DFT results

DFT-PBEsol run on PbGe2S3 (P21/m) finished: avg. NN distance at the S site (6 neighbors) = 2.786 Å
HSE06+D3 run on CH6BF4N3 (#160), external pressure of 3 GPa finished: m_e* = 1.95 mₑ
DFT-PBEsol run on LaIrCoO6 (#149) finished: cell length a = 5.045 Å, unit cell dimension c = 5.118 Å, D_calc = 7.154 g/cm3, average distance from each atom to its closest neighbor = 1.936 Å, shortest Ir–neighbor distance in the first coordination shell = 1.944 Å, maximum first-shell Ir–neighbour separation r_max = 1.944 Å
DFT-r2SCAN run on Sr3MoO6 (P21/c), at 6 GPa finished: cell length a = 5.731 Å, unit cell dimension b = 5.998 Å, unit cell dimension c = 10.02 Å, D_calc = 5.354 g/cm3, average distance from each atom to its closest neighbor = 2.069 Å, shortest O–neighbor distance in the first coordination shell = 1.912 Å